First-principles data

orthorhombic Ag3LiS2 (space group Ibam) / PBE / formation energy per atom -0.41 eV/atom
hexagonal KCo2In9 (space group P6/mmm), point defect Fe(Co), sublattice concentration 1/4 / PET-OMat-S (machine-learned potential) / energy of substitution 0.45 eV
orthorhombic Na2PdAs2 (space group Cmcm) / PET-OMat-S (machine-learned potential) / formation energy per atom -0.42 eV/atom
Mg2ZnO3 (space group I4/mmm), (001) surface, 19.0 Å film / PBE / IP 4.40 eV
orthorhombic Na2In3Sn2Pb (space group Pmmm) / PBE+D3(BJ) / electronic DOS in a window of about ±0.4 eV centered on the Fermi energy 0.481 states/eV per atom
monoclinic ordered PdGe0.25Si0.75 (space group Pm) / LDA / electronic DOS in a window of about ±0.4 eV centered on the Fermi energy 0.262 states/eV per atom
Bi2InSbTe3Se3, atomically thin sheet / PBE / a 4.219 angstrom / b-axis length 7.425 angstrom / thickness between the outermost atoms 7.374 angstrom
trigonal YSc2N3 (space group P-3m1), point defect C(N) (site 3 of 3), 5.56% C doping / PW91 (remark: doubtful) / total magnetization of the cell 0.001 μB / highest spin moment of any atom 0.000 μB